Computed values

According to r2SCAN+U+rVV10, CrIrCl6 (chromium iridium chloride) in C2 has a hole mass mh along the layers of 3.3 mₑ, a density of states effective mass of holes of 2.9 mₑ, an effective density of states in the valence band at 300 K of 1.3e+20 cm^-3, an energy offset ΔE to the next same-spin valence band of 0.14 eV and a ΔE to VB top of opposite spin of 0.01 eV.